DFT results

With ωB97X-D3(BJ), we obtain for gaseous SiMe2(SiMe3) (name: dimethyl(trimethylsilyl)silicon) a Si-C distance (center to ligand) of 1.886 Å, a Si-Si distance of 2.325 Å, a C-Si-C angle (at the central atom) of 109 degrees and a C-Si-Si angle (at the central atom) of 112 degrees. Calculations on the second transition state in the aqueous cleavage of the Si-C bond of Si(OSiH3)2(OH)-CH3 (a cluster model of a low-k organosilicate) by acid hydrolysis with H3O⁺ (3 further explicit waters, etchant at 1 mol/L, dissociative path; at this point: Si-C forms and H transfer) with B3LYP-D4/C-PCM yield a Si-C distance (bond to the leaving group) of 2.562 Å and a magnitude of the imaginary frequency of 306 cm-1. With B3LYP-D4/C-PCM, we obtain for the transition state in the aqueous cleavage of the Si-C bond of Si(OH)2F-CH3 (a cluster model of a low-k organosilicate) by water (3 further explicit waters, in pure water, direct path with no adduct; at this point: Si-O forms, Si-C breaks and 3 H transfers) a Si-C distance (bond to the leaving group) of 2.072 Å, a magnitude of the imaginary frequency of 1277 cm-1, a Si-O distance (forming bond) of 1.729 Å and an angle between the forming bond and the bond to the leaving group of 89 degrees. With B3LYP-D4/C-PCM, we obtain for the third transition state in the aqueous cleavage of the Si-C bond of Si(OH)F2-CH2SiH3 (a cluster model of SiC or SiCO) by HF2⁻ (3 further explicit waters, etchant at 1 mol/L, associative path; at this point: Si-F forms) a Si-C distance (bond to the leaving group) of 1.870 Å, a magnitude of the imaginary frequency of 116 cm-1, a Si-F distance (forming bond) of 2.538 Å and an angle between the forming bond and the bond to the leaving group of 78 degrees. Calculations on the second transition state in the aqueous cleavage of the Si-C bond of SiF3-CH3 (a cluster model of a low-k organosilicate) by F⁻ with NH4⁺ (3 further explicit waters, etchant at 1 mol/L, its parts already together, associative path; at this point: Si-O forms) with B3LYP-D4/C-PCM yield a Si-C distance (bond to the leaving group) of 1.881 Å, a magnitude of the imaginary frequency of 77 cm-1, a Si-O distance (forming bond) of 2.667 Å and an angle between the forming bond and the bond to the leaving group of 78 degrees. With ωB97X-D3(BJ), we obtain for the reactant complex of the gas-phase reaction RuCp2 + SiH(OSiH3)3 → RuHCp + Si(OSiH3)3(cyclo[CHCHCHCHCH]) (singlet; second reactant: a molecular model of a hydride; surface modeled: silica) a Si-C distance (bond that the reaction forms) of 2.91 Å and a Si-C Mayer bond order (bond that the reaction forms) of 0.16. With ωB97X-D3(BJ), we obtain for the transition state of the gas-phase silylation Ru(C2H5)Cp(CO)2 + Si2H6 → Ru(SiH3)Cp(CO)2 + SiH3CH2CH3 (on the singlet potential energy surface) a Si-C distance (forming bond) of 2.33 Å and a Si-C Mayer bond order (forming bond) of 0.40. Calculations on the transition state of the gas-phase ligand exchange Si(CH3)4 + AlCl3 → SiCl(CH3)3 + Al(CH3)Cl2 (singlet path) with ωB97X-D3(BJ) yield a Si-C distance (breaking bond) of 2.58 Å, a Si-C Mayer bond order (breaking bond) of 0.32, a Al-Cl distance (breaking bond) of 2.19 Å, a Al-Cl Mayer bond order (breaking bond) of 0.82, a Si-Cl distance (forming bond) of 2.63 Å and a Si-Cl Mayer bond order (forming bond) of 0.38. With ωB97X-D3(BJ), we obtain for the transition state of the gas-phase ligand metathesis of SiH(CH3)3 with SiH2Cl2 yielding SiHCl(CH3)2 and SiH2ClCH3 (on the singlet potential energy surface) a Si-C distance (forming bond) of 1.98 Å and a Si-C Mayer bond order (forming bond) of 0.78. With ωB97X-D3(BJ), we obtain for gaseous SiMe(NEt2) (name: (diethylamido)(methyl)silicon) a Si-C distance (center to ligand) of 1.906 Å, a Si-N distance of 1.713 Å and a C-Si-N angle of 102 degrees. With ωB97X-D3(BJ), we obtain for the exit-channel complex of the gas-phase AlH(CH3)2 + Si2Cl6 → AlH(SiCl3)(CH3) + SiCl3CH3 silylation (spin singlet) a Si-C distance (bond that the reaction forms) of 1.83 Å and a Si-C Mayer bond order (bond that the reaction forms) of 1.21. Calculations on the transition state of the gas-phase ligand exchange Si(CH3)3(N(CH3)2) + Si2H6 → SiH(CH3)2(N(CH3)2) + CH3SiH2SiH3 (on the singlet potential energy surface) with ωB97X-D3(BJ) yield a Si-C distance (breaking bond) of 2.22 Å, a Si-C Mayer bond order (breaking bond) of 0.49, a Si-H distance (breaking bond) of 1.62 Å, a Si-H Mayer bond order (breaking bond) of 0.45, a Si-H distance (forming bond) of 1.74 Å and a Si-H Mayer bond order (forming bond) of 0.38. Calculations on the intermediate in the aqueous cleavage of the Si-C bond of Si(OH)3-CH2SiH3 (a cluster model of SiC or SiCO) by F⁻ (3 further explicit waters, etchant at 1 mol/L, associative path; at this point: adduct) with B3LYP-D4/C-PCM yield a Si-C distance (bond to the leaving group) of 1.885 Å, a Si-F distance (new bond) of 1.790 Å and an angle between the new bond and the bond to the leaving group of 90 degrees. Calculations on gaseous SiEtCl3 with PBE0-D3(BJ) yield a Si-C distance (centre to ligand) of 1.848 Å, a Si-Cl distance (centre to ligand) of 2.042 Å, an intrinsic atomic orbital charge on the central Si of 1.15 e and a Bader charge on the central Si of 2.90 e. With ωB97X-D3(BJ), we obtain for the transition state of the gas-phase reaction CoCp2 + SiH(NH2)3 → CoHCp + Si(NH2)3(cyclo[CHCHCHCHCH]) (doublet path; second reactant: a molecular model of a hydride on nitride; surface modeled: silicon nitride) (remark: another of the model's groups binds in the highest saddle, which may lie too low) a Si-C distance (forming bond) of 2.40 Å and a Si-C Mayer bond order (forming bond) of 0.40. Calculations on the homogeneous gas-phase silylation step SiCl(CH3)3 + SiH4 → CH3SiCl(CH3)SiH3 + CH4 with ωB97X-D3(BJ) yield a Si-C distance (reacting bond in the first reactant) of 1.86 Å, a Si-C Mayer bond order (reacting bond in the first reactant) of 1.15, a Hirshfeld charge on the Si in the first reactant of 0.39 e, a H-Si distance (reacting bond in the second reactant) of 1.48 Å and a H-Si Mayer bond order (reacting bond in the second reactant) of 0.96. With ωB97X-D3(BJ), we obtain for the transition state of the gas-phase ligand exchange Si(CH3)3(N(CH3)2) + SiH3N(CH3)2 → Si(CH3)2(N(CH3)2)2 + SiH3CH3 (on the singlet potential energy surface) a Si-C distance (breaking bond) of 2.28 Å, a Si-C Mayer bond order (breaking bond) of 0.58, a Si-N distance (breaking bond) of 1.83 Å, a Si-N Mayer bond order (breaking bond) of 0.76, a Si-N distance (forming bond) of 1.94 Å and a Si-N Mayer bond order (forming bond) of 0.63. Calculations on the transition state of the gas-phase reaction Hf(CH3O)3Cp + cyclo[NHSiH2NHSiH2] → Hf(NHSiH2NHSiH2(cyclo[CHCHCHCHCH]))(CH3O)3 (singlet path; second reactant: a molecular model of a silazane ring of two Si; surface modeled: silicon nitride) with ωB97X-D3(BJ) (remark: another of the model's groups binds in the highest saddle, which may lie too low) yield a Si-C distance (forming bond) of 2.37 Å and a Si-C Mayer bond order (forming bond) of 0.34. With ωB97X-D3(BJ), we obtain for gaseous Si(nPr)Cl (name: chloro(propyl)silicon) a Si-C distance (center to ligand) of 1.891 Å, a Si-Cl distance of 2.091 Å and a C-Si-Cl angle of 100 degrees. With ωB97X-D3(BJ), we obtain for gaseous SiMeBr⁺ (doublet, cation of: bromo(methyl)silicon) a Si-C distance of 1.848 Å, a Si-Br distance of 2.117 Å and a Br-Si-C angle of 119 degrees. With B3LYP-D4/C-PCM, we obtain for the first transition state in the aqueous cleavage of the Si-C bond of Si(CH3)3-CH3 (a cluster model of a low-k organosilicate) by water (3 further explicit waters, in pure water, dissociative path; at this point: Si-C breaks and H transfer) a Si-C distance (bond to the leaving group) of 2.270 Å and a magnitude of the imaginary frequency of 181 cm-1. With B3LYP-D4/C-PCM, we obtain for the second transition state in the aqueous cleavage of the Si-C bond of Si(OH)3-CH3 (a cluster model of a low-k organosilicate) by two HF (3 further explicit waters, etchant at 1 mol/L, its parts already together, associative path; at this point: Si-C breaks and 2 H transfers) a Si-C distance (bond to the leaving group) of 2.068 Å and a magnitude of the imaginary frequency of 1058 cm-1. With ωB97X-D3(BJ), we obtain for the gas-phase ligand exchange SiH(CH3)3 + AlCl3 → SiHCl(CH3)2 + Al(CH3)Cl2 a Si-C distance (reacting bond in the first reactant) of 1.87 Å, a Si-C Mayer bond order (reacting bond in the first reactant) of 1.11, a Hirshfeld charge on the Si in the first reactant of 0.36 e, a Al-Cl distance (reacting bond in the second reactant) of 2.07 Å, a Al-Cl Mayer bond order (reacting bond in the second reactant) of 1.27 and a Hirshfeld charge on the Al in the second reactant of 0.54 e. With B3LYP-D4/C-PCM, we obtain for the first intermediate in the aqueous cleavage of the Si-C bond of Si(OH)3-CH2SiH3 (a cluster model of SiC or SiCO) by acid hydrolysis with H3O⁺ (3 further explicit waters, etchant at 1 mol/L, dissociative path; at this point: with the bond whole) a Si-C distance (bond to the leaving group) of 2.174 Å.